Q: What does GGA-PBEsol give for SiTaZr [#189] (at the lattice parameters of ZrMoSi) (remark: doubtful)?
A: The resistivity from phonons at 300 K (in the basal plane) is 406.6 μΩ cm, the resistivity from phonons at 300 K (along c) is 192.8 μΩ cm, the electron-phonon coupling constant λ is 2.493 and the electrons' mean free path at 300 K is 0.872 nm.

Q: What does r²SCAN give for Ta₃W₅ [#119]?
A: The resistivity from phonons at 300 K (in the basal plane) is 4.397 μΩ cm, the resistivity from phonons at 300 K (along c) is 5.468 μΩ cm, the electron-phonon coupling constant λ is 0.189 and the electrons' mean free path at 300 K is 21.83 nm.

In the lab, Cu3Si (phase not stated) shows a resistivity of 53 μΩ cm (film, 293 K).
Q: What does GGA-PBEsol give for Cu3Si [I4/mmm]?
A: The resistivity from phonons at 300 K (in the basal plane) is 5.308 μΩ cm, the resistivity from phonons at 300 K (along c) is 7.203 μΩ cm, the electron-phonon coupling constant λ is 0.235 and the electrons' mean free path at 300 K is 17.00 nm.

Task: estimate the r²SCAN result for ordered Zr₀.₅Ti₀.₅ZnSi₂ [#99] (at the lattice parameters of ZrTiCu₂Si₄).
Answer: resistivity from phonons at 300 K (in the basal plane) 34.22 μΩ cm, resistivity from phonons at 300 K (along c) 92.59 μΩ cm, electron-phonon coupling constant λ 0.315 and electrons' mean free path at 300 K 7.378 nm

Task: estimate the r²SCAN result for Hf₂NZn [#166].
Answer: resistivity from phonons at 300 K (in the basal plane) 22.57 μΩ cm, resistivity from phonons at 300 K (along c) 34.38 μΩ cm, electron-phonon coupling constant λ 0.408 and electrons' mean free path at 300 K 6.548 nm

Task: estimate the r²SCAN result for Al₃Y₄Zn [#123].
Answer: resistivity from phonons at 300 K (in the basal plane) 22.38 μΩ cm, resistivity from phonons at 300 K (along c) 25.73 μΩ cm, electron-phonon coupling constant λ 0.228 and electrons' mean free path at 300 K 9.710 nm